First-principles data

Within rev-vdW-DF2, an ordered monolayer of the carboxylic acid C19H38O2 (R-COOH → RCOO* + ½ H2, R = octadecyl) on bare θ-TaN(0001), ending in Ta (5.38 molecules per nm², 2 per cell) (remark: this kind of calculation missed its lab check; such tilts were far too large; a carboxylate has bent over, and binds through its carbon too) is found to have an average tilt of the tails away from the perpendicular to the surface of 28 deg. An ordered monolayer of the alcohol C10H5F17O (R-OH → RO* + H*, R = 1H,1H,2H,2H-perfluorodecyl, H* on a surface anion) on rutile SnO₂, clean (110) surface (1.86 molecules per nm², 2 per cell) was studied in rev-vdW-DF2 (remark: this kind of calculation missed its lab check; sensitive to the slab's thickness; such tilts were far too large), where its average tilt of the tails away from the perpendicular to the surface equals 64.5 deg. An ordered monolayer of the silanetriol C7H10O3Si (O-H* + R-Si(OH)3 → O-Si(OH)2R* + H2O, R = benzyl) on 4H-SiC(0001), with one OH on each top Si atom (4.88 molecules per nm², 2 per cell) was studied in rev-vdW-DF2 (remark: this kind of calculation missed its lab check; on the hexagonally stacked one of this polytype's two terraces; such tilts were far too large; the silanes aren't cross-linked), where its average tilt of the tails away from the perpendicular to the surface equals 12 deg.